Simulation summary

LaIn2Pb [P4/mmm] | r²SCAN | density of states at the Fermi level with spin-orbit coupling 0.54 per eV per atom
Ca4Ni2Zn3 [C2/m] | r²SCAN (remark: metallic, and in good metals electrons carry most of the heat) | Pugh ratio (K/G) 1.90 | longitudinal wave velocity 4.22 km/s | shear-wave speed cs 2.35 km/s | average acoustic velocity 2.61 km/s | Debye temperature 276 K | amorphous limit of the lattice thermal conductivity 0.62 W/mK
MgIn2 [Cmcm] | r²SCAN | mean atomic volume 24 Å^3/atom
Ca2Ag3AlSn4 [P-4m2] | r²SCAN | imaginary dielectric function ε2 (interband only) at 0.5 eV 23 | imaginary dielectric function ε2 (interband only) at 0.75 eV 16 | imaginary dielectric function ε2 (interband only) at 1 eV 16 | imaginary dielectric function ε2 (interband only) at 1.25 eV 12 | imaginary dielectric function ε2 (interband only) at 1.5 eV 19 | imaginary dielectric function ε2 (interband only) at 2 eV 18
YbNiGe2 [Immm] | r²SCAN | 4s orbital population per Ge atom (occupied states) 1.3 | band center ε_4s − EF of occupied Ge states -8.72 eV | 4p orbital population per Ge atom (occupied states) 2.8 | band center ε_4p − EF of occupied Ge states -3.17 eV
Tm3Cu4Sn4 [C2/m] | r²SCAN | C44 64.1 GPa | C55 47.9 GPa | C66 48.8 GPa | C15 8.6 GPa | C25 5.2 GPa | C35 -2.4 GPa
Fe2Si [Cmcm] | r²SCAN | optical reflectivity R at 450 nm 47 % | optical reflectivity R at 550 nm 49 % | optical reflectivity R at 633 nm 52 % | optical reflectivity R at 650 nm 52 %
Ba2Sr2Cu [P4/mmm] | r²SCAN | DOS at the Fermi level 0.91 per eV per atom
Bi2AuNpO8 [P-1] | r²SCAN | mean atomic volume 15 Å^3/atom
Nb2Pd6Pt [C2/m] | r²SCAN | ΔHf -0.4 eV atom⁻¹
MnV3Se8 [P63mc] | HSE06 | calculated bandgap energy 0.0 eV
Tl3Cu2CdF9 [C2] | r2SCAN+U | max. atomic-sphere spin moment ms 0.80 μB | stabilization energy of the best altermagnetic state over the best competing magnetic state -4.3 meV per magnetic atom
Sr2Zn3 [Immm] | r²SCAN | shear modulus 16.1 GPa | Young's modulus E 41.4 GPa | negative ratio of transverse to axial strain 0.29 | calculated density 4.69 g/cm3 | bulk modulus B 30.6 GPa | universal elastic anisotropy (AU) 3.0
TlInW2O8 [C2/c] | r²SCAN | average partial charge on thallium by Bader partitioning 0.86 e | average partial charge on indium by Bader partitioning 2.09 e | average partial charge on tungsten by Bader partitioning 3.10 e | average partial charge on oxygen by Bader partitioning -1.14 e
Ba2LaOsO6 [C2/m] | r²SCAN | ΔHf -2.7 eV atom⁻¹
Mn5Rh6In [Immm] | r²SCAN | 3d orbital population per Mn atom (occupied states) 5.5 | band center ε_3d − EF of occupied Mn states -2.80 eV | 4d orbital population per Rh atom (occupied states) 8.5 | band center ε_4d − EF of occupied Rh states -2.49 eV | 5s orbital population per In atom (occupied states) 1.2 | band center ε_5s − EF of occupied In states -6.53 eV